formula & symmetry & method & a-axis length [angstrom] & unit-cell parameter c [angstrom] & density ρ [g/cm^3] & mean NN distance [angstrom] & shortest N nearest-neighbour distance [angstrom] & largest N–ligand distance in the first coordination shell [angstrom] \\
\hline
TiMoN2 & P63/mmc & DFT (PBE) & 2.862 & 11.17 & 7.200 & 2.154 & 2.145 & 2.182 \\